Calculated properties

vdW-DF3-opt2 gives La3SSe2 (P-3m1, no. 164) a density of electronic states g(E) within roughly 0.4 eV on either side of the Fermi level of 0.586 states/eV per atom. DFT-PBEsol gives Ag3HfPt2Sc2 (Amm2, no. 38) a density of electronic states g(E) within roughly 0.4 eV on either side of the Fermi level of 0.577 states/eV per atom, a G_Hill of 51.60 GPa, an E_Hill of 135.7 GPa, a highest Γ-point phonon frequency of the simulation cell of 249.4 cm⁻¹, an enthalpy of mixing ΔH_mix from the P-62m end members Sc3Pt2Ag3 and Hf3Pt2Ag3 of -3.770 meV atom⁻¹ and an isotropic Poisson ratio (VRH) of 0.315. r2SCAN+SOC predicts that K substituting for Ba in BaMg2AuAg (I4mm) (1 in 5) has a density of electronic states g(E) within roughly 0.4 eV on either side of the Fermi level of 0.475 states/eV per atom. DFT-HSE06 gives the neutral O interstitial (O_i) in ordered Hf2Se0.5S0.5 (P-6m2, no. 187) (24-atom supercell) a density of electronic states g(E) within roughly 0.4 eV on either side of the Fermi level of 0.348 states/eV per atom.